At the vdW-DF2 level, Sc3AsSe2 (010) (space group C2/m) (t_film = 11.5 Å) shows an average DOS within approximately ±0.2 eV of the Fermi level of 0.733 states/eV per atom.
At the HSE06 level, Al2CuCoRu2 (space group P4/mmm) shows an average DOS within approximately ±0.2 eV of the Fermi level of 0.666 states/eV per atom.
At the N12 level, the (10-10) surface of TiPo (space group P63/mmc) (6.5 Å film) shows an average DOS within approximately ±0.2 eV of the Fermi level of 1.160 states/eV per atom.
According to r2SCAN+rVV10, SnSbTe3 (space group P21/m) has an average DOS within approximately ±0.2 eV of the Fermi level of 0.445 states/eV per atom.
According to r²SCAN, the (110) surface of VCo2Ga3 (space group P4/mmm) (7.9 Å film) has an average DOS within approximately ±0.2 eV of the Fermi level of 0.771 states/eV per atom.
According to HSE12, InSrP (space group P4/nmm) has an average DOS within approximately ±0.2 eV of the Fermi level of 0.148 states/eV per atom.
According to WC, a (110) film of CdLu (~13 Å thick) has an average DOS within approximately ±0.2 eV of the Fermi level of 0.895 states/eV per atom.
According to r2SCAN+SOC, In3Ti3Sc (0001) (space group P63/m) (t_film = 4.7 Å) has an average DOS within approximately ±0.2 eV of the Fermi level of 1.200 states/eV per atom.
At the PBEsol level, AlCr2 (10-10) (space group P-3m1) (t_film = 7.0 Å) shows an average DOS within approximately ±0.2 eV of the Fermi level of 1.026 states/eV per atom.
According to HISS, CuZr4Mg (space group P4/mmm) has an average DOS within approximately ±0.2 eV of the Fermi level of 0.560 states/eV per atom.
At the HSE06 level, Mo2TaCN2 (11-20) (space group P-6m2) (t_film = 7.2 Å) shows an average DOS within approximately ±0.2 eV of the Fermi level of 0.368 states/eV per atom.
At the PBEsol level, GaZnIr (10-10) (space group P-62m) (t_film = 20.5 Å) shows an average DOS within approximately ±0.2 eV of the Fermi level of 0.404 states/eV per atom.
At the LDA level, Co2CaP2 (100) (space group P4/nmm) (t_film = 3.8 Å) shows an average DOS within approximately ±0.2 eV of the Fermi level of 0.915 states/eV per atom, a spin polarization near EF of -28.46 % and a largest local spin magnetic moment μ_spin of 0.774 μB.
At the r2SCAN+D3(BJ)-ATM level, Zn3YMg3 (0001) (space group P63/m) (t_film = 4.5 Å) (remark: doubtful) shows an average DOS within approximately ±0.2 eV of the Fermi level of 0.438 states/eV per atom.
At the HSE06 level, GaFeSc4 (001) (space group C2/c) (t_film = 10.6 Å) shows an average DOS within approximately ±0.2 eV of the Fermi level of 0.707 states/eV per atom.
According to rev-vdW-DF2, NbTiGe2Si2 (space group C2) has an average DOS within approximately ±0.2 eV of the Fermi level of 0.299 states/eV per atom.
According to HSE06, the (100) surface of LaIrRhAs2 (space group P4/nmm) (6.5 Å film) has an average DOS within approximately ±0.2 eV of the Fermi level of 0.420 states/eV per atom.
At the r2SCAN+SOC level, Nb3Hf2C2N3 (100) (space group C2/m) (t_film = 13.8 Å) shows an average DOS within approximately ±0.2 eV of the Fermi level of 0.433 states/eV per atom.
At the HSEsol level, Pd8Si2P (110) (space group C2/m) (t_film = 3.9 Å) shows an average DOS within approximately ±0.2 eV of the Fermi level of 0.369 states/eV per atom.
At the LDA level, Mo6Nb (0001) (space group R-3m) (t_film = 12.7 Å) shows an average DOS within approximately ±0.2 eV of the Fermi level of 0.952 states/eV per atom.
At the BLYP level, ZnCoY2 (110) (space group P4/mmm) (t_film = 9.6 Å) shows an average DOS within approximately ±0.2 eV of the Fermi level of 0.830 states/eV per atom and a largest local spin magnetic moment μ_spin of 0.001 μB.
According to PBEsol, PdV5 (space group C2/m) has an average DOS within approximately ±0.2 eV of the Fermi level of 0.915 states/eV per atom.
According to r²SCAN, La2CaAs2 (100) (space group P4/mbm) (t_film = 4.0 Å) has an average DOS within approximately ±0.2 eV of the Fermi level of 1.330 states/eV per atom.
At the HISS level, Ni3Bi2Te2 (space group C2/m) shows an average DOS within approximately ±0.2 eV of the Fermi level of 0.439 states/eV per atom.
At the HSE06 level, W3V2Ti2 (10-11) (space group R-3m) (t_film = 3.7 Å) shows an average DOS within approximately ±0.2 eV of the Fermi level of 1.191 states/eV per atom.
At the r²SCAN level, Nb3TiCN3 (space group R3m) shows an average DOS within approximately ±0.2 eV of the Fermi level of 0.371 states/eV per atom.
At the TM level, V3B4 (space group Immm) shows an average DOS within approximately ±0.2 eV of the Fermi level of 0.402 states/eV per atom.
According to r²SCAN, Pd4Cr (001) (space group I4/m) (t_film = 3.9 Å) (remark: not the ground state) has an average DOS within approximately ±0.2 eV of the Fermi level of 1.249 states/eV per atom, a spin polarization near EF of 62.32 % and a largest local spin magnetic moment μ_spin of 3.609 μB.
According to r2SCAN+rVV10+SOC, Cd2Ba (110) (space group Imma) (t_film = 8.8 Å) has an average DOS within approximately ±0.2 eV of the Fermi level of 0.823 states/eV per atom.
At the r²SCAN level, Ga4CoSc5 (space group P4/mmm) shows an average DOS within approximately ±0.2 eV of the Fermi level of 0.370 states/eV per atom, a spin polarization near EF of 18.95 % and a largest local spin magnetic moment μ_spin of 1.480 μB.
At the vdW-DF2 level, the (110) surface of La4YSe5 (space group I4/mmm) (8.9 Å film) shows an average DOS within approximately ±0.2 eV of the Fermi level of 0.651 states/eV per atom.
At the HSE06 level, ZnRh2Ba (space group R3m) shows an average DOS within approximately ±0.2 eV of the Fermi level of 0.383 states/eV per atom and a Fermi-surface average of vF of 5.041 10⁵ m/s.